First-principles data

r²SCAN run on BaCuO2 [#152] finished: computed energy gap E_g in the insulating spin channel = 2.37 eV
r²SCAN run on Y12Co5Bi [#71] finished: V/N = 25.1 Å³/atom
r²SCAN run on Cs2NaPuF6 [#225] finished: shortest Pu–F distance = 2.28 Å, shortest Na–F distance = 2.31 Å, shortest Cs–F distance = 3.25 Å
r2SCAN+rVV10 run on CeBrCl3 [#12] finished: V/N = 26.9 Å³/atom
r2SCAN+rVV10 shifted to the HSE06 gap run on Pb2MgSnCl8 [#10] finished: RI at 589 nm (39° from the c axis) = 2.06, principal refractive index at 589 nm (39° from a) = 2.10, refractive index along the b axis at 589 nm = 2.11
r²SCAN run on CaMgCuGe2 [#119] finished: bare Drude plasma energy = 4.52 eV, minimum unscreened plasma energy over polarizations = 3.95 eV, lowest plasmon energy = 14.14 eV, absorptance averaged over the solar spectrum in the opaque limit = 51 %, daylight transmittance of a 10 nm film = 29 %, spectral width of the indefinite-permittivity range = 0.25 eV
r²SCAN run on V5Ga3 [#140] finished: elastic modulus c11 = 290 GPa, elastic modulus c12 = 53.2 GPa, elastic modulus c13 = 61.6 GPa, elastic modulus c33 = 257 GPa, elastic modulus c44 = 71.8 GPa, elastic modulus c66 = 106 GPa
r²SCAN run on LuTa3O9 [#11] finished: mean Bader effective charge Q_B of Lu = 2.28 e, mean Bader effective charge Q_B of Ta = 3.04 e, mean Bader effective charge Q_B of O = -1.27 e
r²SCAN run on AgMn2S4 [Fd-3m] finished: number of 4d electrons per silver atom in filled states = 9.7, occupied Ag 4d band centre relative to E_F = -4.18 eV, number of 3d electrons per manganese atom in filled states = 5.2, occupied Mn 3d band centre relative to E_F = -3.85 eV, number of 3p electrons per sulfur atom in filled states = 4.8, occupied S 3p band centre relative to E_F = -3.77 eV
r2SCAN+U run on Cs2MnW3O12 [R-3m] finished: conduction-band density-of-states effective mass = 1.5 m_e, effective density of states in the conduction band at 300 K = 4.8e+19 cm^-3, energy of the next same-spin conduction band above the lowest conduction band = 0.00 eV, spin splitting between the conduction band edges = 0.93 eV, hole mass = 3.2 m_e, density of states effective mass of holes = 7.1 m_e
r2SCAN+rVV10 run on NaHgPS4 [#82] finished: convex hull distance ΔE_hull = 44 meV atom⁻¹, cohesive energy of the solid = 3.06 eV atom⁻¹, density = 3.47 g cm⁻³, formation energy E_f calculated with spin–orbit coupling (SOC) = -0.532 eV atom⁻¹
r2SCAN+U run on Mn(SO4)2 [#146] finished: conduction-band density-of-states effective mass = 4.5 m_e, effective density of states in the conduction band at 300 K = 2.4e+20 cm^-3, energy of the next same-spin conduction band above the lowest conduction band = 0.00 eV, spin splitting between the conduction band edges = 1.76 eV, hole mass = 29 m_e, density of states effective mass of holes = 16 m_e